| Crystal | Symmetry | System | Theory | Remark | Result |
|---|---|---|---|---|---|
| wurtzite GaN with Si on 18.8% of the cation sites and compensating vacancies on 6.25% of the cation sites | - | stress-free, one quasi-random Ga36Si9N48 cell | r2SCAN+rVV10 | - | V per cation 21.61 Å3; c/a 1.631; ⟨u⟩ 0.3770 |
| reaction MoF5* + SiH3* → MoF4* + SiH3F* on Si-terminated hexagonal MoSi2(10-11) | - | - | r2SCAN+rVV10//rev-vdW-DF2 | this method puts whole depositions too far uphill; the surface itself rearranges | reaction energy relative to isolated adsorbed species, without coadsorbate interactions 0.49 eV |
| a-InGaZnO4 | - | O atom (bonded to 3 In and 1 Ga at 2.11 to 2.25 Å), defect-free, quenched sample 3 | r2SCAN | such values missed their lab check; a learned potential made the glass | NQCC C_Q for ¹⁷O -2.30 MHz; η (EFG) 0.36 |
| N-doped Si3Ge (P-4m2, 2.08% of Si sites substituted, 7.5×10²⁰ cm⁻³) | - | ordered alloy, periodic array of neutral dopants, site beside 4 Si, at the undoped r2SCAN lattice, site symmetry m, no spin-orbit coupling | LAK on r2SCAN geometries | not checked against measurements | shift of the valence band maximum on doping, referenced to the host atomic cores -0.030 eV; retained spectral weight at the valence band maximum (VBM) 88 %; N contribution to the valence band maximum 2.0 %; VBM exchange splitting ΔEex (minority − majority) -0.026 eV; ΔEC on doping (host-core aligned) 0.021 eV; unfolded spectral weight of the conduction band minimum 95 % |
| gas-phase dissociation MeNHNH2⁺ → NH2NHCH2⁺ + H | - | parent molecule: methylhydrazine | ωB97M-V//ωB97X-D3(BJ) | not checked against measurements | energy change on dissociation at 0 K 2.38 eV |
| Mo(110) with adsorbed MoO(OH)F2 | - | - | rev-vdW-DF2 | this method missed its lab check | formation energy referenced to solid Mo and gas-phase HF, H2O and H2 -4.18 eV |
| Ru(10-15) with adsorbed CH3C(O)O | - | - | r2SCAN+rVV10//rev-vdW-DF2 | the same calculation in rev-vdW-DF2 missed its lab check | formation energy relative to CH4(g), H2O(g) and H2(g) 0.41 eV |
| dissociation of SeCl2 into SeCl and Cl in the gas phase | - | - | ωB97M-V//ωB97X-D3(BJ) | not checked against measurements | 0 K bond dissociation energy 2.46 eV |
| Si–N scission by HF2⁻(aq) in SiH(NH2)2-NHSiH3 (H-rich nitride/polysilazane cluster model) | - | 3 further explicit waters, etchant at 1 mol/L, an alternative to the lowest path found, associative path | DLPNO-CCSD(T)/CBS//B3LYP-D4 plus ωB97M-V/SMD solvation | this method missed its lab check; ωB97M-V's Si-N barriers are far below those from measured etch rates | ΔG‡ at 25 °C (maximum rise in G from the reactants or any prior minimum) 94.2 kJ/mol |
| Si44N62H26 model of a-SiN:H with 20% hydrogen content | - | reaction Si-N + CH3OH → Si-OCH3 + H-N of one molecule with one Si-N bond, at one 1.74 Å bond picked as typical, with the attacked Si bonded to 1 H and 3 N, and the leaving N to 3 Si at angles of 111° and 126° to the bond | r2SCAN+rVV10 | not checked against measurements; the glass is a bond-switching model | reactant complex energy with respect to the isolated molecule and the empty glass 1.34 eV |
| gaseous Si(CH3)3(OSiH2OSiH2OSiH2OSiH2OCH3) | - | - | ωB97X-D3(BJ) | - | μ_tot 1.43 D |
| α-cristobalite SiO2(101) surface with 4.9 single silanol groups/nm² | - | reaction O-SiH(NMe2)2* + NH2 → O-Si(NMe2)2* + NH3 (hydrogen abstraction by a radical; following O-H* + SiH(NMe2)3 → O-SiH(NMe2)2* + HNMe2; the grafted Si is bonded to one O of the surface), 1.63 nm² cell | HSE06-D3(BJ)//r2SCAN+rVV10 | not checked against measurements; depends by tenths of an eV on whether the radical is hydrogen-bonded; depends on whether the radical takes a hydrogen bond | transition-state energy above the adsorbed reactants 0.05 eV; TS energy relative to isolated reactants -0.28 eV; ΔE‡_rev (adsorbed products → TS) 1.02 eV; effective barrier with desorption included (largest climb from any state to a later one along the reaction path) 0.58 eV |
| Ta(100) | - | - | r2SCAN+rVV10 | - | E_vac − EF 3.9 eV |
| amorphous HfO2 with 6.7 OH per nm², carrying the product of O-H* + RuCp2 → O-Ru(C5H5)* + CpH | - | reaction Ru(C5H5)* + H2 → RuH(C5H5)* + H* (with that H on an atom that held the fragment), 1.19 nm² cell | HSE06-D3(BJ)//r2SCAN+rVV10 | not checked against measurements; one patch of a glass that a learned potential made | ETS relative to the separated reactants 0.48 eV; reaction energy from the separated reactants to the adsorbed products 0.41 eV |
| hydroxylated w-ZnO(0001) with a bridging OH coverage of 5.6 nm⁻² | - | C atom (in C2H6Ga; bonded to 3 H and Ga; one of 2 alike) of the adsorbed product of the step O-H* + GaMe3 → O-GaMe2* + CH4, coverage 0.92 per nm² | r2SCAN ΔSCF on r2SCAN+rVV10 geometries | its lab check passed, but had no case like this; the slab has an unscreened polarization field; the slab's own field lowers the top's lines by roughly 0.2 eV against the substrate's; the product may have lower forms | C 1s core ionization energy (relative to the vacuum level of the surface with no adsorbate, calibrated using one experimental peak) 286.99 eV |
| Si2Cl6 adsorbed on the clean C54 TiSi2(001) surface | - | coverage 0.64 per nm², reacted: split into Si2Cl2 (on Si and Ti), 3 × Cl (on Ti) and Cl (on Si and Ti), 4 Si-Cl bonds opened | rev-vdW-DF2 | not checked against measurements; the thin slab distorts; the surface is metastable, as it has a lower form; other products may be lower | reaction energy for chemisorption from the gas, with reaction at the surface (negative = exothermic) -4.82 eV |
| SrCdGe | Pnma, #62 | r2SCAN structure, axes b < a < c | PBEsol | - | average carrier speed at the Fermi level 4.04 ×10⁵ m/s |
| LiPtAl2 | Fm-3m, #225 | r2SCAN structure | HSE06 + Boltzmann transport with a constant mean free path | the same calculation in r2SCAN missed its lab check | ordinary low-field Hall coefficient RH at 295 K (negative for electrons) 2.31 ×10⁻¹⁰ m³/C |
| Co (cobalt) | P6_3/mmc, #194 | cleavage along a (0001) plane decorated with H interstitials, 6.37 H per nm² or 1 per 3 primitive cells of the plane, neutral cell, cut between atomic planes 1.98 Å apart | PBEsol | - | max. atomic magnetic moment (rigid opening displacement δ = 2.2 Å) 1.75 μ_B; maximum local magnetic moment at large rigid separation 1.76 μ_B |
| W(110) with adsorbed SiH3F | - | - | detailed balance with unit sticking on rev-vdW-DF2 | this method missed its lab check on binding energies | log10 of the thermal desorption rate constant k_des in s⁻¹ at 200 °C -12.1; log10 of the thermal desorption rate constant k_des in s⁻¹ at 300 °C -7.1; log10 of the thermal desorption rate constant k_des in s⁻¹ at 400 °C -3.6 |
| GaN (gallium nitride) | - | Ga-site Nb, net spin 1 μB at charge +1 and 2 μB at charge 0 | HSE06 | from an extrapolated curve; such barriers missed their lab check, and real ones can be far lower | ΔEb for hole capture, q = 0 (classical, from potential energy curves along the configuration coordinate) 2.14 eV |
| amorphous oxide with a metal composition of In:Ga:Zn = 1:1:2 | - | O atom (bonded to 2 Ga and 2 Zn at 1.84 to 2.24 Å), defect-free, quenched sample 4 | LAK on r2SCAN geometries | such values missed their lab check; a learned potential made the glass | NQCC C_Q for ¹⁷O -2.96 MHz |
| one Ta atom on free-standing pristine monolayer h-BN | - | at the transition state for passing through | r2SCAN+rVV10 | - | distance from the sheet's mid-plane 0.93 Å; atoms-in-molecules (AIM) charge on Ta 1.51 e; Ta magnetic moment (Hirshfeld) 0.91 μ_B; net magnetic moment (spin) 1 μ_B; shortest Ta–N interatomic distance 1.96 Å; shortest Ta–B interatomic distance 2.03 Å |
| amorphous oxide with a metal composition of In:Ga:Zn = 2:2:1 | - | O atom (of a hydroxyl; neighbours Zn at 1.98 Å (which has 4 O), In at 2.16 Å (5 O); H at 0.983 Å; 0.98 Å from the defect) at interstitial H (charge -1; as a hydroxyl; nearest metals In at 2.5 Å, Zn at 2.5 Å, In at 2.9 Å, Zn at 3.0 Å and In at 3.2 Å) | HSE06 ΔSCF on r2SCAN geometries | a learned potential made the glass; metals trap two of the electrons, and in HSE06 such forms are almost never as stable as charge +1; includes a lasting rearrangement of the glass; without the cell's charged background, about 0.2 eV higher per unit of positive charge | XPS chemical shift ΔEb of the O 1s level relative to its mean in the defect-free film 0.62 eV |